With optPBE-vdW, we obtain for Zr2NbPt9 (space group P4/mmm) (remark: doubtful: the average over energy may be far from the value at the Fermi level itself, and can even change the other way) a DOS within ~0.4 eV of EF of 0.703 states/eV per atom. With BLYP, we obtain for Ir_Ni^0 in IrNiSi (space group #129) (supercell of 24 atoms) a DOS within ~0.4 eV of EF of 0.762 states/eV per atom. Calculations on Sc2ZrPd (space group #123) with HSE06 yield a DOS within ~0.4 eV of EF of 0.824 states/eV per atom. Calculations on O_i^0 in Sc2PdCu (space group #225) (supercell of 32 atoms) with rVV10+U yield a DOS within ~0.4 eV of EF of 0.779 states/eV per atom. Calculations on V_Sr^0 in SrCrNiP2 (space group #119) (supercell of 25 atoms) with r2SCAN yield a DOS within ~0.4 eV of EF of 0.306 states/eV per atom, a spin polarization near the Fermi level of 54.46 %, a net spin magnetisation per cell of 7.996 μ_B and a largest single-site spin moment (m_max) of 2.212 μ_B. Calculations on W3VS7Se (space group #6) with TM yield a DOS within ~0.4 eV of EF of 0.291 states/eV per atom. Calculations on V_Ta^0 in Zr2TaSe5Te (space group #1) (supercell of 36 atoms) with rVV10 yield a DOS within ~0.4 eV of EF of 0.264 states/eV per atom. Calculations on MoNi9Ga2 (space group #123) with BEEF-vdW yield a DOS within ~0.4 eV of EF of 0.735 states/eV per atom.